First-principles data

Calculations on a surface Cu atom (bonded to 9 Cu, and to Cl of the adsorbate; 0.1 Å above the adsorbate-free surface's top heavy atom; one of 4 alike) beside reacted SiCl4 (split into Cl3Si (on Cu) and Cl (on Cu)) on bare Cu(111) (coverage 1.14 per nm²) with PBEsol ΔSCF on r2SCAN+rVV10 geometries (remark: its lab check passed, but had no case like this; other products may be lower) yield a binding energy of the Cu 2p3/2 photoemission line (zero at the Fermi level, calibrated using one measured line) of 932.55 eV and a XPS chemical shift of Cu 2p3/2 from the substrate component of -0.26 eV.